LDA gives the (001) facet of Zr2VMnGe2 (zirconium vanadium manganese germanide) (P-4m2) (21.2 Å film) a density of states within about 0.2 eV of the Fermi energy of 0.931 states/eV per atom, a spin polarization near the Fermi level of -0.53 % and a largest atomic spin magnetic moment of 1.544 μB. HSE06 predicts that intermetallic HfPdAgAl (F-43m) has a density of states within about 0.2 eV of the Fermi energy of 0.294 states/eV per atom and an average electron speed at the Fermi level of 6.438 10⁵ m/s. HISS predicts that the (010) facet of WHg2TlF6 (tungsten mercury thallium fluoride) (Immm) (7.8 Å film) has a density of states within about 0.2 eV of the Fermi energy of 0.559 states/eV per atom. HSE06 gives the (110) surface of NiCuZnAl (P4mm) (6.1 Å film) (remark: doubtful) a density of states within about 0.2 eV of the Fermi energy of 0.276 states/eV per atom. r2SCAN gives the (100) facet of Hf2Nb2CN2 (Imm2) (6.6 Å film) a density of states within about 0.2 eV of the Fermi energy of 0.514 states/eV per atom. HSE12s predicts that Y3C (yttrium carbide) (Immm) has a density of states within about 0.2 eV of the Fermi energy of 0.975 states/eV per atom and an average electron speed at the Fermi level of 2.155 10⁵ m/s. PBEsol gives the (100) facet of intermetallic LaPdBi2 (P4/nmm) (9.3 Å film) a density of states within about 0.2 eV of the Fermi energy of 0.614 states/eV per atom. r2SCAN+rVV10+SOC predicts that YAuSi (yttrium gold silicide) (P-62m) has a density of states within about 0.2 eV of the Fermi energy of 0.163 states/eV per atom. r2SCAN gives the (100) surface of HfNb2N (P4/nmm) (6.5 Å film) a density of states within about 0.2 eV of the Fermi energy of 0.871 states/eV per atom. AM05 predicts that the (100) surface of Ti3W4 (Fmm2) (7.9 Å film) has a density of states within about 0.2 eV of the Fermi energy of 1.160 states/eV per atom. HSE06 gives a thin (100)-oriented layer of intermetallic AuIn8Bi2 (about 8 Å thick (on the ordered crystal's own axes), with Ga for the outermost In) a density of states within about 0.2 eV of the Fermi energy of 0.435 states/eV per atom. BEEF-vdW gives the (0001) facet of intermetallic TiCo3 (R-3m) (12.3 Å film) (remark: doubtful) a density of states within about 0.2 eV of the Fermi energy of 1.216 states/eV per atom, a spin polarization near the Fermi level of -66.32 % and a largest atomic spin magnetic moment of 1.333 μB. r2SCAN predicts that Sc2SiSe (R-3m) has a density of states within about 0.2 eV of the Fermi energy of 0.186 states/eV per atom and an average electron speed at the Fermi level of 5.525 10⁵ m/s. optB88-vdW gives a thin (100)-oriented layer of intermetallic TiMo2Al2 (about 10 Å thick (on the ordered crystal's own axes)) a density of states within about 0.2 eV of the Fermi energy of 0.732 states/eV per atom. r2SCAN predicts that a thin (110)-oriented layer of intermetallic CaLaPdAu (about 10 Å thick, with Cu for the outermost Au) has a density of states within about 0.2 eV of the Fermi energy of 0.751 states/eV per atom. HSE06 gives the (11-20) surface of RuNi (P3m1) (5.2 Å film) a density of states within about 0.2 eV of the Fermi energy of 0.387 states/eV per atom, a spin polarization near the Fermi level of -11.14 % and a largest atomic spin magnetic moment of 2.099 μB. LDA gives BaPdSiGe2 (I4mm) a density of states within about 0.2 eV of the Fermi energy of 0.391 states/eV per atom. HSE06 predicts that intermetallic VCu2 (I4/mmm) has a density of states within about 0.2 eV of the Fermi energy of 0.618 states/eV per atom and an average electron speed at the Fermi level of 5.289 10⁵ m/s. HSE06 predicts that BaAgSi (Immm) has a density of states within about 0.2 eV of the Fermi energy of 0.478 states/eV per atom. r2SCAN gives the (110) surface of HfAuCuIn (F-43m) (4.6 Å film) a density of states within about 0.2 eV of the Fermi energy of 0.639 states/eV per atom. HSE06 predicts that the (100) facet of intermetallic Ti4CrGa3 (I4/mmm) (10.7 Å film) has a density of states within about 0.2 eV of the Fermi energy of 0.477 states/eV per atom. PBEsol gives the (100) facet of ThOsSi3 (thorium osmium silicide) (I4mm) (12.6 Å film) a density of states within about 0.2 eV of the Fermi energy of 0.429 states/eV per atom. vdW-DF3-opt2 gives the (110) surface of Y5PtAu4 (P4/mmm) (10.0 Å film) a density of states within about 0.2 eV of the Fermi energy of 0.813 states/eV per atom. vdW-DF3-opt2 predicts that the (110) facet of Ba3Zn2Ge4 (barium zinc germanide) (C2/m) (8.2 Å film) has a density of states within about 0.2 eV of the Fermi energy of 0.570 states/eV per atom.